| crystal | space group | system | theory | result |
|---|---|---|---|---|
| InGaAl4N6 | Cm | neutral interstitial Ga (Ga(i)), 24-atom supercell | DFT (PBEsol) | calculated width of the largest electronic gap close to EF 1.008 eV; calculated energy separation between the highest filled and lowest empty states 0.065 eV |
| ScZnInO4 | R3m | neutral Zn-site vacancy (VZn), 28-atom supercell | DFT (PBEsol) | calculated width of the largest electronic gap close to EF 1.957 eV; calculated energy separation between the highest filled and lowest empty states 0.071 eV |
| Ca2AsCl | P3m1 | Cu-for-Ca substitution (CuCa) (6-fold site), (0001) biaxial strain ε∥ = +1.5% (ordered-cell indexing), 1 of 18 sublattice sites | hybrid DFT (HSE06) | calculated width of the largest electronic gap close to EF 1.847 eV; calculated energy separation between the highest filled and lowest empty states 0.542 eV; max. atomic spin moment ms 0.186 μ_B |
| ordered Hf0.75Zr0.25S1.25Se0.75 | Pm | I-for-S substitution (IS) (site 3 of 5), substitution level 1/10 | DFT (PBE) | calculated width of the largest electronic gap close to EF 0.456 eV; calculated energy separation between the highest filled and lowest empty states 0.000 eV |